Simulation summary

| Compound | Symmetry | System | Theory | Remark | Highest zone-center phonon [cm⁻¹] |
|---|---|---|---|---|---|
| ordered Ge0.9Si0.1 | I-4m2, No. 119 | shear strain of +1.5% between the [100] and [001] directions | PBE+D3(BJ) | without LO-TO splitting | 386 |
| intermetallic Hf3Ag | Pm-3m, No. 221 | - | PET-OMat-S (machine-learned potential) | without LO-TO splitting | 145 |
| gamma-molybdenum monocarbide | P-6m2, No. 187 | - | DFT (PBE) | without LO-TO splitting | 591 |
| barium tin titanium oxide (Ba2SnTi3O9) | P4/mmm, No. 123 | - | DFT (PBEsol) | without LO-TO splitting | 718 |